Computed values

We ran r²SCAN on MnZn5 (Cmmm) and found that its shear modulus is 44.5 GPa, its Young's modulus is 115 GPa, its Poisson ratio is 0.29, its density is 7.57 g/cm³, its hydrostatic bulk modulus is 92.4 GPa and its universal anisotropy index is 0.15.
When Ba3Ag4As4 (Immm) is calculated with r2SCAN+rVV10, the mean interband ε2 from 800 to 2500 nm is 6.2.
When MgHg2Br6 (C2/m) is calculated with r2SCAN+rVV10, the volume is 30.1 Å³/atom.
We ran r²SCAN on BaAu2SnGe (P4/nmm) and found that its states at the Fermi level is 0.45 per eV per atom.
When Ir2FeAl (P4/mmm) is calculated with r²SCAN, the unscreened plasma energy of free electrons is 4.77 eV, the least unscreened plasma energy over polarisations is 3.74 eV, the lowest plasmon is 20.80 eV, the sunlight absorbed by an opaque piece is 48 %, the daylight through a 10 nm film is 19 % and the width of hyperbolic range is 0.00 eV.
When SrCo2(AsO4)2 (P-1) is calculated with r2SCAN+U, the electron density of states mass is 0.47 m_e, the effective density of conduction states at 300 K is 8.2e+18 per cm³, the distance to the next conduction band of its spin is 0.17 eV, the hole density of states mass is 18 m_e, the effective density of valence states at 300 K is 1.9e+21 per cm³ and the distance to the next valence band of its spin is 0.01 eV.
We ran r2SCAN+rVV10 on Tl2ZrBr5F (I4mm) and found that its nearest neighbours (Zr–F) is 1.94 Å, its nearest neighbours (Zr–Br) is 2.62 Å and its nearest neighbours (Tl–Br) is 3.56 Å.
When Ca2AcPaSb4 (P2/m) is calculated with r2SCAN with spin–orbit coupling, the r2SCAN gap with the coupling is 0.29 eV.
We ran HSE on CaYCuTeSe2 (Cmcm) and found that its calculated least direct gap is 1.47 eV, its calculated band gap with spin-orbit coupling is 1.36 eV and its calculated least direct gap with spin-orbit coupling is 1.38 eV.
When HoD3-type thulium(III) hydride is calculated with r²SCAN, the shear modulus is 64.1 GPa, the Young's modulus is 155 GPa, the Poisson ratio is 0.21, the density is 8.05 g/cm³, the hydrostatic bulk modulus is 89.3 GPa and the universal anisotropy index is 0.46. Experimentally, TmH3 (hexagonal, P-3c1) has a density of 7.84 g/cm³.
We ran r2SCAN with spin–orbit coupling on C12H16Cl2O3S (P-1) and found that its valence spin splitting is 0.00 meV, its valence spin splitting coefficient α is 0.00 eV Å, its conduction spin splitting is 0.00 meV and its conduction spin splitting coefficient α is 0.00 eV Å.
We ran r²SCAN on CuIn4SbS8 (R3m) and found that its interband ε2 (3 eV) is 6.0 and its interband ε2 (5 eV) is 11.
We ran r²SCAN on Sc6PtCu5 (Cmmm) and found that its nearest neighbours (Sc–Cu) is 2.77 Å and its nearest neighbours (Sc–Pt) is 2.81 Å.
When Ca11Re4O24 (I41) is calculated with r²SCAN, the mean Bader basin volume (Ca) is 11.6 Å³, the mean Bader basin volume (Re) is 8.9 Å³ and the mean Bader basin volume (O) is 13.8 Å³.
We ran HSE on BaZn2P2 (Pnma) and found that its calculated least direct gap is 0.94 eV and its calculated band gap with spin-orbit coupling is 0.93 eV.
We ran r²SCAN on ScCr2B6 (Immm) and found that its mean Bader basin volume (Sc) is 10.5 Å³, its mean Bader basin volume (Cr) is 8.4 Å³ and its mean Bader basin volume (B) is 8.6 Å³.